| crystal | symmetry | case | functional | remark | result |
|---|---|---|---|---|---|
| CrTiHf3N4 | Cm | - | r²SCAN | - | DOS near EF (about ±0.4 eV) 0.367 states/eV per atom; spin polarisation near the Fermi level -5.15 %; highest spin moment of any atom 2.107 Bohr magnetons; alloy formation enthalpy from the I4/m parent compounds Ti4CrN4 and Hf4CrN4 11.72 meV atom⁻¹ |
| GaIn6Sb7 | C2/m | Hg_In center (site 1 of 3), 1 out of 18 | LDA | - | DOS near EF (about ±0.4 eV) 0.579 states/eV per atom |
| Al2GaCr | I4/mmm | Sb_Cr center, 1 out of 8 | HSE | - | DOS near EF (about ±0.4 eV) 0.265 states/eV per atom; spin polarisation near the Fermi level 0.39 %; total magnetic moment per cell 3.079 Bohr magnetons; highest spin moment of any atom 3.679 Bohr magnetons |
| Zn5Pd(110) slab | Amm2 | 7.0 Å thin film | HSE | - | theoretical energy band gap 0.00 eV |
| SnGa2Te(110) slab | I-42d | 13.1 Å thin film | HISS+SOC | - | theoretical energy band gap 0.97 eV |
| Cu2Ag7(100) slab | C2/m | 4.3 Å thin film | r²SCAN | - | mean nearest-neighbour distance 2.660 Å; height difference between the highest and lowest nuclei in the film 3.538 Å; shortest interatomic distance 2.419 Å |
| TaSe2 | - | Ta_Se[0] center in a sheet, selenium-rich, 36 atoms/cell | r²SCAN+D3(BJ) | doubtful: it includes the strain energy of another functional's geometry | defect formation enthalpy ΔHf 6.29 eV |
| TiZrHfS6 | Cm | 2D sheet, 1L | HSE12s | - | ionization potential 6.89 eV |
| BiNbTi6 | Amm2 | - | r²SCAN | - | DOS near EF (about ±0.4 eV) 1.128 states/eV per atom; Hill shear modulus 38.57 GPa; VRH-averaged elastic modulus E 104.0 GPa; ν_VRH 0.349; polycrystalline longitudinal elastic wave velocity vl 4.955 km s⁻¹; polycrystalline shear wave velocity 2.388 km s⁻¹ |
| MgLiFrTe2(100) slab | I-4m2 | 6.9 Å thin film | HSE | doubtful: the cells may differ in a second way, such as a distortion that only some of them made, so their differences needn't come from the stated change | conduction band minimum below the vacuum level 2.78 eV |
| Sr2ZnGa2 | C2/m | (010) surface, 4.7 Å film | HSE12 | doubtful: it includes the strain energy of another functional's geometry | surface energy 0.66 J/m² |
| IrTi3 | Immm | V_Ti[0] center (site 1 of 2), periodic cell with 36 atoms | r²SCAN | - | DOS near EF (about ±0.4 eV) 0.999 states/eV per atom |